Task: estimate the r2SCAN result for LaNiRhAs2 (P4/nmm, no. 129).
Answer: shear modulus of elasticity 63.2 GPa, elastic modulus 164 GPa, Poisson's coefficient ν 0.30, calculated density 8.47 g/cm³, hydrostatic bulk modulus 133 GPa and universal anisotropy factor AU 0.24